{"formula": "isolated As⁰–Pb⁰ atom pair", "case": "lowest-lying state found, classical elastic scattering, repulsive part of the interaction, vs. relative kinetic energy", "xc": "scalar-relativistic r2SCAN", "remark": "not checked against measurements", "MTCS at 100 eV [Å²]": 5.02, "MTCS at 300 eV [Å²]": 3.27, "MTCS at 1000 eV [Å²]": 1.88, "MTCS at 3000 eV [Å²]": 1.03}
{"formula": "isolated Ba⁰–Tl⁰ atom pair", "case": "lowest-lying state found, classical elastic scattering, repulsive part of the interaction, vs. relative kinetic energy", "xc": "scalar-relativistic LDA", "remark": "not checked against measurements", "MTCS at 100 eV [Å²]": 6.24, "MTCS at 300 eV [Å²]": 4.02, "MTCS at 1000 eV [Å²]": 2.34, "MTCS at 3000 eV [Å²]": 1.31}
{"formula": "an isolated pair of neutral K and Ga atoms", "case": "lowest electronic state found, classical scattering by the repulsive part of the potential, by centre-of-mass energy", "xc": "scalar-relativistic MP2", "remark": "not checked against measurements", "MTCS at 100 eV [Å²]": 3.67, "MTCS at 300 eV [Å²]": 2.08, "MTCS at 1000 eV [Å²]": 1.05, "MTCS at 3000 eV [Å²]": 0.518}
{"formula": "an isolated pair of neutral Hf and Pt atoms", "case": "lowest electronic state found, classical scattering by the repulsive part of the potential, by centre-of-mass energy", "xc": "scalar-relativistic ωB97M-V", "remark": "not checked against measurements", "MTCS at 100 eV [Å²]": 5.17, "MTCS at 300 eV [Å²]": 3.53, "MTCS at 1000 eV [Å²]": 2.16, "MTCS at 3000 eV [Å²]": 1.28}
{"formula": "isolated Mg⁰–Co⁰ atom pair", "case": "lowest-lying state found, classical elastic scattering, repulsive part of the interaction, vs. relative kinetic energy", "xc": "scalar-relativistic MP2", "remark": "not checked against measurements; less sure, as one determinant describes the pair poorly; far from CCSD(T), as second order isn't enough", "MTCS at 100 eV [Å²]": 2.78, "MTCS at 300 eV [Å²]": 1.63, "MTCS at 1000 eV [Å²]": 0.764, "MTCS at 3000 eV [Å²]": 0.351}
{"formula": "isolated V⁰–Cr⁰ atom pair", "case": "lowest-lying state found, classical elastic scattering, repulsive part of the interaction, vs. relative kinetic energy", "xc": "scalar-relativistic LDA", "remark": "not checked against measurements", "MTCS at 100 eV [Å²]": 2.71, "MTCS at 300 eV [Å²]": 1.74, "MTCS at 1000 eV [Å²]": 0.980, "MTCS at 3000 eV [Å²]": 0.487}
{"formula": "homonuclear pair of neutral xenon atoms in isolation", "case": "lowest-lying state found, classical elastic scattering, repulsive part of the interaction, vs. relative kinetic energy", "xc": "scalar-relativistic PBE0", "remark": "the same calculation in r2SCAN missed its lab check on noble gases' repulsion below 80 eV", "MTCS at 100 eV [Å²]": 7.04, "MTCS at 300 eV [Å²]": 4.15, "MTCS at 1000 eV [Å²]": 2.22, "MTCS at 3000 eV [Å²]": 1.16}
{"formula": "an isolated pair of neutral Se and Br atoms", "case": "lowest electronic state found, classical scattering by the repulsive part of the potential, by centre-of-mass energy", "xc": "scalar-relativistic MP2", "remark": "not checked against measurements", "MTCS at 100 eV [Å²]": 4.34, "MTCS at 300 eV [Å²]": 2.64, "MTCS at 1000 eV [Å²]": 1.43}
{"formula": "an isolated pair of neutral Si and Au atoms", "case": "lowest electronic state found, classical scattering by the repulsive part of the potential, by centre-of-mass energy", "xc": "scalar-relativistic LDA", "remark": "not checked against measurements", "MTCS at 100 eV [Å²]": 3.95, "MTCS at 300 eV [Å²]": 2.51, "MTCS at 1000 eV [Å²]": 1.32, "MTCS at 3000 eV [Å²]": 0.669}
{"formula": "an isolated pair of neutral P and Pb atoms", "case": "lowest electronic state found, classical scattering by the repulsive part of the potential, by centre-of-mass energy", "xc": "scalar-relativistic ωB97M-V", "remark": "not checked against measurements", "MTCS at 100 eV [Å²]": 4.35, "MTCS at 300 eV [Å²]": 2.68, "MTCS at 1000 eV [Å²]": 1.44, "MTCS at 3000 eV [Å²]": 0.726}
{"formula": "isolated Na⁰–In⁰ atom pair", "case": "lowest-lying state found, classical elastic scattering, repulsive part of the interaction, vs. relative kinetic energy", "xc": "scalar-relativistic r2SCAN", "remark": "not checked against measurements", "MTCS at 100 eV [Å²]": 3.59, "MTCS at 300 eV [Å²]": 2.15, "MTCS at 1000 eV [Å²]": 1.05, "MTCS at 3000 eV [Å²]": 0.496}
{"formula": "isolated Y⁰–Te⁰ atom pair", "case": "lowest-lying state found, classical elastic scattering, repulsive part of the interaction, vs. relative kinetic energy", "xc": "scalar-relativistic r2SCAN", "remark": "not checked against measurements", "MTCS at 100 eV [Å²]": 5.68, "MTCS at 300 eV [Å²]": 3.48, "MTCS at 1000 eV [Å²]": 1.88, "MTCS at 3000 eV [Å²]": 1.00}
{"formula": "isolated S⁰–Fe⁰ atom pair", "case": "lowest-lying state found, classical elastic scattering, repulsive part of the interaction, vs. relative kinetic energy", "xc": "scalar-relativistic LDA", "remark": "not checked against measurements", "MTCS at 100 eV [Å²]": 2.83, "MTCS at 300 eV [Å²]": 1.76, "MTCS at 1000 eV [Å²]": 0.896, "MTCS at 3000 eV [Å²]": 0.418}
{"formula": "an isolated pair of neutral Cl and Ru atoms", "case": "lowest electronic state found, classical scattering by the repulsive part of the potential, by centre-of-mass energy", "xc": "scalar-relativistic r2SCAN", "remark": "not checked against measurements", "MTCS at 100 eV [Å²]": 3.72, "MTCS at 300 eV [Å²]": 2.35, "MTCS at 1000 eV [Å²]": 1.24, "MTCS at 3000 eV [Å²]": 0.601}
{"formula": "isolated Fe⁰–La⁰ atom pair", "case": "lowest-lying state found, classical elastic scattering, repulsive part of the interaction, vs. relative kinetic energy", "xc": "scalar-relativistic MP2", "remark": "not checked against measurements; less sure, as one determinant describes the pair poorly; far from CCSD(T), as second order isn't enough", "MTCS at 100 eV [Å²]": 3.97, "MTCS at 300 eV [Å²]": 2.65, "MTCS at 1000 eV [Å²]": 1.52}
{"formula": "isolated Ge⁰–Tl⁰ atom pair", "case": "lowest-lying state found, classical elastic scattering, repulsive part of the interaction, vs. relative kinetic energy", "xc": "scalar-relativistic MP2", "remark": "not checked against measurements", "MTCS at 100 eV [Å²]": 4.86, "MTCS at 300 eV [Å²]": 3.19}
{"formula": "isolated F⁰–I⁰ atom pair", "case": "lowest-lying state found, classical elastic scattering, repulsive part of the interaction, vs. relative kinetic energy", "xc": "scalar-relativistic MP2", "remark": "not checked against measurements", "MTCS at 100 eV [Å²]": 3.24, "MTCS at 300 eV [Å²]": 2.01, "MTCS at 1000 eV [Å²]": 0.981, "MTCS at 3000 eV [Å²]": 0.455}
{"formula": "isolated Se⁰–In⁰ atom pair", "case": "lowest-lying state found, classical elastic scattering, repulsive part of the interaction, vs. relative kinetic energy", "xc": "scalar-relativistic MP2", "remark": "not checked against measurements", "MTCS at 100 eV [Å²]": 4.66, "MTCS at 300 eV [Å²]": 3.01, "MTCS at 1000 eV [Å²]": 1.70, "MTCS at 3000 eV [Å²]": 0.883}
{"formula": "an isolated pair of neutral Co and Xe atoms", "case": "lowest electronic state found, classical scattering by the repulsive part of the potential, by centre-of-mass energy", "xc": "scalar-relativistic r2SCAN", "remark": "not checked against measurements", "MTCS at 100 eV [Å²]": 4.39, "MTCS at 300 eV [Å²]": 2.78, "MTCS at 1000 eV [Å²]": 1.53, "MTCS at 3000 eV [Å²]": 0.810}
{"formula": "isolated N⁰–O⁰ atom pair", "case": "lowest-lying state found, classical elastic scattering, repulsive part of the interaction, vs. relative kinetic energy", "xc": "scalar-relativistic MP2", "remark": "not checked against measurements", "MTCS at 100 eV [Å²]": 1.14, "MTCS at 300 eV [Å²]": 0.657, "MTCS at 1000 eV [Å²]": 0.264, "MTCS at 3000 eV [Å²]": 0.0883}
{"formula": "isolated Sr⁰–Tc⁰ atom pair", "case": "lowest-lying state found, classical elastic scattering, repulsive part of the interaction, vs. relative kinetic energy", "xc": "scalar-relativistic ωB97M-V", "remark": "not checked against measurements", "MTCS at 100 eV [Å²]": 4.68, "MTCS at 300 eV [Å²]": 3.04, "MTCS at 1000 eV [Å²]": 1.69, "MTCS at 3000 eV [Å²]": 0.876}
{"formula": "isolated Y⁰–Hf⁰ atom pair", "case": "lowest-lying state found, classical elastic scattering, repulsive part of the interaction, vs. relative kinetic energy", "xc": "scalar-relativistic LDA", "remark": "not checked against measurements", "MTCS at 100 eV [Å²]": 4.92, "MTCS at 300 eV [Å²]": 3.19, "MTCS at 1000 eV [Å²]": 1.82, "MTCS at 3000 eV [Å²]": 1.02}
{"formula": "isolated Ar⁰–Cd⁰ atom pair", "case": "lowest-lying state found, classical elastic scattering, repulsive part of the interaction, vs. relative kinetic energy", "xc": "scalar-relativistic MP2", "remark": "not checked against measurements; the basis may hold a barely bound electron too tightly", "MTCS at 3000 eV [Å²]": 0.658}
{"formula": "isolated Pd⁰–Au⁰ atom pair", "case": "lowest-lying state found, classical elastic scattering, repulsive part of the interaction, vs. relative kinetic energy", "xc": "scalar-relativistic PBE0", "remark": "not checked against measurements", "MTCS at 100 eV [Å²]": 5.45, "MTCS at 300 eV [Å²]": 3.57, "MTCS at 1000 eV [Å²]": 2.08, "MTCS at 3000 eV [Å²]": 1.18}
{"formula": "an isolated pair of neutral Se and I atoms", "case": "lowest electronic state found, classical scattering by the repulsive part of the potential, by centre-of-mass energy", "xc": "scalar-relativistic CCSD(T)", "remark": "not checked against measurements", "MTCS at 100 eV [Å²]": 5.20, "MTCS at 300 eV [Å²]": 3.22}
{"formula": "an isolated pair of neutral Kr and Au atoms", "case": "lowest electronic state found, classical scattering by the repulsive part of the potential, by centre-of-mass energy", "xc": "scalar-relativistic MP2", "remark": "not checked against measurements", "MTCS at 100 eV [Å²]": 5.09, "MTCS at 300 eV [Å²]": 3.32, "MTCS at 1000 eV [Å²]": 1.91, "MTCS at 3000 eV [Å²]": 1.05}
{"formula": "isolated Li⁰–Cs⁰ atom pair", "case": "lowest-lying state found, classical elastic scattering, repulsive part of the interaction, vs. relative kinetic energy", "xc": "scalar-relativistic Hartree-Fock", "remark": "not checked against measurements", "MTCS at 100 eV [Å²]": 2.63, "MTCS at 300 eV [Å²]": 1.30, "MTCS at 1000 eV [Å²]": 0.532, "MTCS at 3000 eV [Å²]": 0.209}
{"formula": "isolated H⁰–Sn⁰ atom pair", "case": "lowest-lying state found, classical elastic scattering, repulsive part of the interaction, vs. relative kinetic energy", "xc": "scalar-relativistic CCSD(T)", "remark": "not checked against measurements", "MTCS at 100 eV [Å²]": 1.14, "MTCS at 300 eV [Å²]": 0.539, "MTCS at 1000 eV [Å²]": 0.200, "MTCS at 3000 eV [Å²]": 0.0640}
{"formula": "isolated Ni⁰–I⁰ atom pair", "case": "lowest-lying state found, classical elastic scattering, repulsive part of the interaction, vs. relative kinetic energy", "xc": "scalar-relativistic MP2", "remark": "not checked against measurements", "MTCS at 100 eV [Å²]": 4.28}
{"formula": "isolated Be⁰–As⁰ atom pair", "case": "lowest-lying state found, classical elastic scattering, repulsive part of the interaction, vs. relative kinetic energy", "xc": "scalar-relativistic MP2", "remark": "not checked against measurements", "MTCS at 100 eV [Å²]": 1.98, "MTCS at 300 eV [Å²]": 1.03, "MTCS at 1000 eV [Å²]": 0.440, "MTCS at 3000 eV [Å²]": 0.169}
{"formula": "isolated Si⁰–Fe⁰ atom pair", "case": "lowest-lying state found, classical elastic scattering, repulsive part of the interaction, vs. relative kinetic energy", "xc": "scalar-relativistic CCSD(T)", "remark": "not checked against measurements; a point of its curve is missing", "MTCS at 100 eV [Å²]": 2.88, "MTCS at 300 eV [Å²]": 1.74, "MTCS at 1000 eV [Å²]": 0.841, "MTCS at 3000 eV [Å²]": 0.383}
{"formula": "an isolated pair of neutral Fe and Bi atoms", "case": "lowest electronic state found, classical scattering by the repulsive part of the potential, by centre-of-mass energy", "xc": "scalar-relativistic MP2", "remark": "not checked against measurements; less sure, as one determinant describes the pair poorly", "MTCS at 100 eV [Å²]": 4.80, "MTCS at 300 eV [Å²]": 3.06}